Ga4InAsSb4 [Imm2, orthorhombic], (100) surface plane, 8.7 Å film
functional: HSE06
mean nearest-neighbour distance: 2.588 Å
slab thickness between the outermost nuclei: 7.259 Å
shortest interatomic distance d_min: 2.431 Å

AlRh2Nb [P4/mmm, tetragonal], (110) surface plane, 8.1 Å film
functional: r²SCAN
mean nearest-neighbour distance: 2.587 Å
slab thickness between the outermost nuclei: 6.377 Å
shortest interatomic distance d_min: 2.518 Å

InAg8Au2 [C2/m, monoclinic], (001) surface plane, 12.5 Å film
functional: r²SCAN
mean nearest-neighbour distance: 2.838 Å
slab thickness between the outermost nuclei: 11.74 Å
shortest interatomic distance d_min: 2.798 Å

BiLaO2Se [P2_1/m, monoclinic], (010) surface plane, 8.1 Å film
functional: HSE06
mean nearest-neighbour distance: 2.363 Å
slab thickness between the outermost nuclei: 6.096 Å
shortest interatomic distance d_min: 2.111 Å

Al2NiPt [Fm-3m, cubic], (110) surface plane, 10.5 Å film
functional: r²SCAN
mean nearest-neighbour distance: 2.511 Å
slab thickness between the outermost nuclei: 8.541 Å
shortest interatomic distance d_min: 2.435 Å

TiNbPdZn [P4mm], (110) surface, 7.9 Å film
functional: r²SCAN
mean nearest-neighbour distance: 2.660 Å
slab thickness between the outermost nuclei: 6.004 Å
shortest interatomic distance d_min: 2.621 Å

Cu4NiPt4, (001) surface slab, about 7 Å thick (on the ordered crystal's own axes), with Au for the outermost Cu
functional: GGA-PBEsol
mean nearest-neighbour distance: 2.612 Å
thickness between the outermost atoms: 5.981 Å
nearest-neighbour distance from a substitution site to the rest of the slab: 2.667 Å

Sc4ZrCu5 [P4/mmm], (110) surface, 9.0 Å film
functional: r²SCAN
mean nearest-neighbour distance: 2.651 Å
slab thickness between the outermost nuclei: 7.144 Å
shortest interatomic distance d_min: 2.637 Å

Sn7Au2Ni4 [C2/m, monoclinic], (100) surface plane, 6.6 Å film
functional: r²SCAN
mean nearest-neighbour distance: 2.619 Å
slab thickness between the outermost nuclei: 4.745 Å
shortest interatomic distance d_min: 2.554 Å

IrW, (110) surface slab, about 8 Å thick, with Pt for the outermost Ir
functional: GGA-PBEsol
mean nearest-neighbour distance: 2.599 Å
thickness between the outermost atoms: 6.846 Å
nearest-neighbour distance from a substitution site to the rest of the slab: 2.619 Å

Ca4N2BrI [R-3m, rhombohedral], (11-20) surface plane, 5.6 Å film
functional: HSE06
mean nearest-neighbour distance: 2.507 Å
slab thickness between the outermost nuclei: 4.973 Å
shortest interatomic distance d_min: 2.176 Å

ZrAuInTe3 [P2_1/m, monoclinic], (010) surface plane, 8.1 Å film
functional: GGA-PBEsol
mean nearest-neighbour distance: 2.788 Å
slab thickness between the outermost nuclei: 7.527 Å
shortest interatomic distance d_min: 2.675 Å